Task: estimate the one-shot HSE06 on r2SCAN+rVV10 orbitals and geometries result for a free-standing ZrO2 slab (parent phase: polar orthorhombic Pca21, orientation: (011), cation layers: 8) (polar axis c, with 4 H2O taken up on each face and 1 × (H⁺ taken off on the positive face and H⁺ added on the negative face) per 38 Å² cell) (remark: not checked against measurements).
Answer: surface energy (mean of both faces, relative to the crystal and free H2O at 0 K) -0.26 J/m2, energy relative to the bulk monoclinic (P21/c) phase and free H2O at 0 K -13.8 meV per cation and energy of the crystal that it was cut from relative to the bulk monoclinic (P21/c) phase 62.4 meV per cation